PdPt2Si2 [P4/mbm] by mBEEF -> computed band gap E_g 0.00 eV
RbZnInAs2 [C2/m], Zn-site Ga (Ga_Zn), 1 out of 6 by r²SCAN -> lattice parameter along the a axis 13.78 angstrom, unit-cell parameter b 4.380 angstrom, c lattice constant 9.937 angstrom, ⟨d⟩ from the doped site to its 4 NNs 2.533 angstrom, per-atom volume change ΔV/V_0 1.361 %
HfPd3Al2 (10-10) surface [P-3m1], t_film = 3.8 Å by N12 -> electronic DOS in a window of about ±0.2 eV centered on the Fermi energy 0.770 states/eV per atom
Ti4TaRu5 [P4/mmm] by r2SCAN+SOC -> computed band gap E_g 0.00 eV
Fe5Pt2PdNi2 [P4mm] by AM05 (remark: doubtful: it includes the strain energy of another functional's geometry) -> ΔE_f -0.06 eV/atom
fergusonite lanthanum orthoniobate [C2/c], Nb-site Fe (Fe_Nb), 1 out of 4 by r²SCAN (remark: doubtful: the cells may differ in a second way, such as a distortion that only some of them made, so their differences needn't come from the stated change) -> substitution energy 7.29 eV
PbSnTe2 (11-20) surface [R-3m], t_film = 11.2 Å by DFT-LDA (remark: doubtful: it includes the strain energy of another functional's geometry) -> surface formation energy 0.49 J/m^2
NiO [R-3m] by optB88-vdW+U -> maximum spin magnetic moment on a single atom 1.725 μB [lab value: ordered moment 1.8 μB (NaCl type, rhombohedrally distorted, for Ni)]
elpasolite Cs2NaYbCl6, Na-site Sr (Sr_Na), 1 out of 4 by MGGAC -> electronic DOS in a window of about ±0.4 eV centered on the Fermi energy 0.464 states/eV per atom
CoGa2 [P4/mmm] by BEEF-vdW -> computed band gap E_g 0.00 eV
PtAuSn4 [P4/mmm] by r²SCAN -> ΔE_f -0.23 eV/atom
HfTi6Sn4 (10-11) surface [R-3m], t_film = 14.3 Å by r²SCAN -> electronic DOS in a window of about ±0.2 eV centered on the Fermi energy 0.963 states/eV per atom